Task: estimate the PBE+D3(BJ) result for gamma-InSe [R3m] (+1% biaxial strain in the (0001) plane, other dimensions held).
Answer: lowest optical phonon at the zone centre (negative if imaginary) 39.16 cm⁻¹

Q: What does PBE+D3(BJ) give for ordered HfSSe₀.₅Te₀.₅ [P3m1, trigonal]?
A: The volume is 23.8 Å³/atom.

Q: What does PBE give for MoSe2 [Pa-3] (on the lattice of RuSe2)?
A: The calculated band gap is 0.00 eV.
As measured, unstrained MoSe2 (P63/mmc) has a band gap of 1.1 eV (indirect).

Q: What does PBEsol give for tetramanganese nitride (Mn₄N) [Pm3̄m, cubic] (remark: doubtful)?
A: The magnetic moment is 0.30 μB/atom.
In the lab, it shows a saturation moment per atom of 0.228 μB (ε, 77 K, magnetic measurement).

Task: estimate the r2SCAN result for PbHf2SiO8 [Pm].
Answer: mean distance from the Pb site to its 6 nearest neighbours 2.149 Å

Task: estimate the PBE result for InSbTe₃ [Cc, monoclinic].
Answer: mean distance from the In site to its 6 nearest neighbours 3.285 Å

Q: What does PBE give for ordered Sc₀.₈₇₅In₀.₁₂₅N [P2/m, monoclinic] (3 GPa)?
A: The volume is 11.5 Å³/atom.

Task: estimate the PBEsol result for a 2D sheet of germanium monoselenide (GeSe) (uniaxial strain of +0.75% parallel to the shortest primitive vector).
Answer: lowest optical phonon at the zone centre (negative if imaginary) 63.38 cm⁻¹